Simulation summary

[PBE+D3(BJ)] Y2Te2Se, nanosheet: energy of formation = -1.44 eV per atom
[PBE] CsRbSe (P4/nmm), 1 + 1 superlattice: mean electron mass = 0.33 electron masses
[PBEsol] TiTaZr2Si4 (Pm, no. 6), 1 + 1 superlattice: volume = 16.1 Å³ per atom
[PBEsol] TaMoN2 (P-6m2): energy of formation = -0.90 eV per atom
[PBEsol] ZrHfCN (P3m1, no. 156), 3 + 3 superlattice (remark: doubtful: it includes the strain energy of another functional's geometry): energy of formation = -1.34 eV per atom
[LDA] CrVS4 (I-4, no. 82), 1 + 1 superlattice (remark: doubtful: the average over energy may be far from the value at the Fermi level itself, and can even change the other way): density of states within about 0.4 eV of the Fermi level = 0.471 states/eV per atom, spin polarisation near the Fermi level = 75.47 %
[HSE06@PBE] Bi2Te3, nanosheet: ionization potential = 5.60 eV
[HSE06@PBE] ordered GaSe0.5S0.5, nanosheet, two layers, turned 180°, S over Ga (remark: doubtful): ionization potential = 5.90 eV